Computed values

Within r2SCAN, cubic silicon diarsenide is found to have a CIELAB lightness L* of 76, a CIELAB a* of 1, a yellowness (b*) of -4 and a metric chroma C*ab of 4.

monoclinic C₁₂H₂₂ClNO₄ (P2₁, no. 4) was studied in r2SCAN+rVV10, where its first-neighbor distance r(H–O) equals 1.00 Å, its first-neighbor distance r(H–N) equals 1.04 Å, its first-neighbor distance r(C–H) equals 1.09 Å, its first-neighbor distance r(C–O) equals 1.21 Å and its first-neighbor distance r(H–Cl) equals 2.03 Å.

tetragonal TiCs₂I₂Br₄ (I4/mmm, no. 139) was studied in r2SCAN + SOC, where its valence-band spin splitting equals 0.00 meV, its spin-splitting parameter α of the valence band equals 0.00 eV Å, its spin splitting of the conduction band equals 0.00 meV and its coefficient α of the linear-in-k spin splitting in the conduction band equals 0.00 eV Å.

tetragonal Ru₅ZrSc₄ (P4/mmm, no. 123) was studied in r2SCAN, where its wavelength at the reflectance minimum equals 700 nm and its reflectance at the dip equals 41 %.

Within r2SCAN, Sc8SbAs3Te4 (R-3m) is found to have a CIELAB lightness L* of 64, a CIELAB a* of 0.00, a yellowness (b*) of 0.00 and a metric chroma C*ab of 0.00.

tetragonal SnGa₂Y₂ (P4/mbm, no. 127) was studied in r2SCAN, where its average volume per atom equals 22.8 Å^3/atom.

orthorhombic Zn₃Au₈Ag₂ (Cmmm, no. 65) was studied in r2SCAN, where its Im ε_inter at ħω = 3 eV equals 5.8 and its Im ε_inter at ħω = 5 eV equals 4.5.

Within r2SCAN+U, FeSb3(PO4)6 (R3) is found to have a bulk modulus B0 of 71 GPa.

Within r2SCAN+rVV10, monoclinic C₆H₈K₂O₈ (P2₁/c, no. 14) is found to have a bulk modulus B0 of 30 GPa.

Within r2SCAN+rVV10, rhombohedral Sn₄SrSe₈ (R3̄m, no. 166) is found to have a ρ × λ (worst axis) of 115 ×10⁻¹⁶ Ω m².

Within r2SCAN+rVV10, tetragonal SnTlRbI₄ (I4mm, no. 107) is found to have an average volume per atom of 46.8 Å^3/atom.

monoclinic Pd₂Ca₈Sb (C2/m, no. 12) was studied in r2SCAN, where its magnitude of the Sb quadrupole coupling constant equals 188 MHz and its highest NQR transition frequency for Sb equals 53.7 MHz.